| Compound | Space group | Case | Theory | Result | measured |
|---|---|---|---|---|---|
| tetragonal KFeI$_{4}$ | #81 | - | TASK | magnetic moment 0.00 μB per atom | - |
| cubic ZrFeRhGa | #216 | under an applied pressure of 3 GPa | GGA-PBEsol | density of states within about 0.2 eV of the Fermi energy 0.152 states/eV per atom; ⟨v$_{F}$⟩ 2.931 10⁵ m/s | - |
| CdSn3Se4 | P4/mmm | - | GGA-PBEsol | lowest zone-centre optic mode frequency (negative when imaginary) 21.62 cm^-1 | - |
| 15R-silicon carbide | - | - | vdW-DF-C09 | calculated band-gap energy 1.89 eV | band gap = 3.0 eV (15R, indirect) |